{"compound": "P-doped amorphous SiO2 (PSG) with eight Si atoms for every P atom (simulation cell Si32P4O74)", "system": "reaction P-O + NH3 → P-NH2 + H-O of one molecule with one P-O bond, at one 1.59 Å bond picked for a low transition state, with the attacked P bonded to 4 O, and the leaving O to 2 P at an angle of 132° to the bond, in the product", "method": "r2SCAN+rVV10", "remark": "the glass is a bond-switching model", "distance from the attacked P to the leaving O [Å]": 3.88, "distance from the attacked P to the molecule's N [Å]": 1.66, "distance from the molecule's N to the transferred H [Å]": 1.69, "distance from the leaving O to the transferred H [Å]": 1.01}